Formula, Symmetry, Method, Remark, Result
La3Ir8In, R3m, r2SCAN, -, average atomic basin volume of lanthanum from Bader analysis 18.4 Å3; average atomic basin volume of iridium from Bader analysis 18.9 Å3; average atomic basin volume of indium from Bader analysis 17.0 Å3
Ac6CrGe2S14, P1, r2SCAN+rVV10, -, Cr 3d orbital occupancy per atom 4.7; Cr 3d-band center vs. VBM (occupied states) -1.87 eV; Ac 6d orbital occupancy per atom 1.8; Ac 5f orbital occupancy per atom 0.4; Ac 5f-band center vs. VBM (occupied states) -3.09 eV; Ge 4s orbital occupancy per atom 1.2
Nb2V3Ga, No. 194, r2SCAN, -, Nb 4d orbital occupancy per atom 4.3; barycentre of the filled part of the Nb 4d band referenced to the Fermi energy -1.69 eV; V 3d orbital occupancy per atom 4.0; barycentre of the filled part of the V 3d band referenced to the Fermi energy -1.44 eV; Ga 4s orbital occupancy per atom 1.1; barycentre of the filled part of the Ga 4s band referenced to the Fermi energy -7.28 eV
BaGeS3, No. 14, r2SCAN+rVV10, -, electron effective mass 0.60 mₑ
Ag2CdSnSe4, No. 121, r2SCAN+rVV10, -, principal EFG component Vzz at the Se site 25.9 ×10²¹ V/m²; Se-site field-gradient asymmetry parameter 0.46
Ti5Ru4Au, No. 123, r2SCAN, -, Ti 3d orbital occupancy per atom 2.8; barycentre of the filled part of the Ti 3d band referenced to the Fermi energy -2.56 eV; Ru 4d orbital occupancy per atom 7.4; barycentre of the filled part of the Ru 4d band referenced to the Fermi energy -3.05 eV; Au 5d orbital occupancy per atom 9.6; barycentre of the filled part of the Au 5d band referenced to the Fermi energy -5.25 eV
Sc4IrBi, P21/m, r2SCAN, -, minimum Sc–Ir interatomic distance 2.68 angstrom; minimum Sc–Bi interatomic distance 3.01 angstrom
CsCuCdCl6, No. 149, HSE06, -, computed band-gap energy 1.78 eV
BaPu2F8, No. 2, r2SCAN, -, electron DOS effective mass 20 mₑ; conduction band effective density of states Nc at 300 K 2.2e+21 per cm³; separation between the lowest conduction band and the next one of the same spin 0.02 eV; density-of-states mass md* for holes 36 mₑ; effective density of states in the valence band at 300 K 5.5e+21 per cm³; energy offset ΔE to the next same-spin valence band 0.00 eV
Bi2MgSnO6, R3, r2SCAN, -, computed band-gap energy 3.54 eV
Ti3AsTe3, No. 176, r2SCAN+rVV10, "metallic, and in good metals electrons carry most of the heat", B/G 1.45; longitudinal wave speed cL 4.19 km/s; transverse speed of sound 2.51 km/s; Debye-averaged speed of sound 2.78 km/s; characteristic Debye temperature Θ 283 K; glass limit of κ_lat 0.60 W/m·K
ordered Sr0.5Ca0.5Al2, No. 216, r2SCAN, -, reflection dip wavelength λ_dip 520 nm; reflectivity at the dip wavelength 50 %